First-principles data

Formula & Symmetry & System & Method & Remark & Result \\
\hline
Au2CuGa & P4/mmm & in the unit cell of Pt2CuGa & mBEEF & - & density of states within about 0.2 eV of the Fermi level 0.273 states/eV per atom; mean Fermi velocity 11.29 10⁵ m/s \\
NaAl2TaO6 & R-3 & - & SCAN & doubtful: it includes the strain energy of another functional's geometry & formation energy -3.0 eV/atom \\
HfMoN2 & P4/mmm & - & optB88-vdW & - & formation energy -1.3 eV/atom \\
SrMnP2 & I4/mmm & 1.5 GPa & DFT (PBEsol) & - & density of states within about 0.2 eV of the Fermi level 0.933 states/eV per atom; largest spin moment on one atom 1.810 μB \\
ScWMo4 & C2/m & - & WC & - & density of states within about 0.2 eV of the Fermi level 0.666 states/eV per atom \\
MnPtCu2 & P4/mmm & 7.5 GPa & DFT-LDA & - & magnetic moment 1.1 μB/atom \\
MnPt2 & C2/m & - & DFT (r2SCAN) & - & density 16.43 g/cm³; mean distance to the nearest neighbour 2.733 Å; lattice constant a 8.716 Å; lattice constant b 3.934 Å; lattice constant c 5.504 Å; β of the conventional cell 107.5 ° \\
Sc2Mg3Ge & Pm & on the lattice of Sc2Pb3Ge & r²SCAN+SOC & - & density of states within about 0.2 eV of the Fermi level 0.520 states/eV per atom \\
LuCr2AlO6 & R3 & - & TASK & - & magnetic moment 0.6 μB/atom \\
Cd3Zn4Te7 & Cm & - & Stillinger-Weber (force field) & - & shear modulus (Hill average) 20.23 GPa; Young's modulus (Hill average) 53.25 GPa; Poisson's ratio (Hill average) 0.316; longitudinal speed of sound in a polycrystal 3.610 km/s; transverse speed of sound in a polycrystal 1.872 km/s; elastic Debye temperature 199.3 K \\
KVCl6 & F-43m & +1% uniaxial strain along [111] & DFT (r2SCAN) & doubtful & hole mass (harmonic mean over directions) 1.626 m_e \\
BaZnGa2 & Cmcm & - & DFT (r2SCAN) & - & elastic Debye temperature 216.1 K \\
Mn2Ir4InAl & P4/mmm & - & DFT (r2SCAN) & - & lowest optical phonon at the zone centre (negative if imaginary) 90.19 cm⁻¹ \\
Hf5Sb4 & I4/m & - & MACE-MPA-0 (machine-learned potential) & - & shear modulus (Hill average) 29.25 GPa; Young's modulus (Hill average) 72.01 GPa; elastic constant C11 72.92 GPa; elastic constant C12 43.37 GPa; elastic constant C13 23.56 GPa; elastic constant C33 76.23 GPa \\
Zn8SeTe7 & Pmm2 & - & DFT (r2SCAN) & - & calculated smallest direct gap 1.534 eV \\
TaIr3Al2 & P63/mmc & - & hybrid DFT (HSE06) & - & density of states within about 0.4 eV of the Fermi level 0.329 states/eV per atom \\
GaAl4P2As3 & R3m & - & SevenNet-l3i5 (machine-learned potential) & - & bulk modulus 71 GPa \\
magnesium orthostannate & I-42d & - & B3LYP & - & calculated band gap 4.2 eV \\
CaTiCl5 & C2/c & - & hybrid DFT (HSE06) & - & largest spin moment on one atom 0.870 μB \\
CaCoPt2Ga4 & R-3m & - & DFT (PBEsol) & - & formation energy -0.6 eV/atom \\
NbMo2Pt2Ga6 & Cm & - & PET-OMat-S (machine-learned potential) & - & formation energy -0.2 eV/atom \\
ScCoAlGa & Cmc21 & - & DFT (r2SCAN) & - & density of states within about 0.2 eV of the Fermi level 0.660 states/eV per atom \\
MgLuPd4In2 & R-3m & +1.5% axial strain in the [0001] direction & DFT (r2SCAN) & - & mean transverse strain -0.442 % \\
Mg3Nb6O11 & P-3m1 & -1.5% (0001) biaxial strain & MN12-SX & - & calculated smallest direct gap 1.796 eV \\
Cd2GeSe4 & Ama2 & - & DFT (r2SCAN) & - & energy relative to the I-42m order 106.4 meV/atom \\
FeTi2Si2 & C2/m & -2% (001) biaxial strain & DFT (PBEsol) & - & calculated band gap 0.0 eV \\
BaPd2Si & P63/mmc & on the lattice of BaCu2Si & TM & - & density of states within about 0.2 eV of the Fermi level 0.615 states/eV per atom \\
C12H18Cd2Cl4N6Te2 & P-1 & - & DFT-LDA & - & volume 12 Å³/atom \\
BaYCu2Si2 & P-3m1 & - & DFT (r2SCAN) & - & density of states within about 0.2 eV of the Fermi level 0.492 states/eV per atom \\
RuCo3Ge3Si & R3 & - & DFT (r2SCAN) & - & magnetic moment 0.3 μB/atom \\
SnGe5 & P21/m & +1% (001) biaxial strain & v2-sregTM & - & density of states within about 0.4 eV of the Fermi level 0.059 states/eV per atom \\
AsPTe3 & C2/m & - & PET-OMAD-S+D3(BJ) (machine-learned potential) & - & bulk modulus 59 GPa \\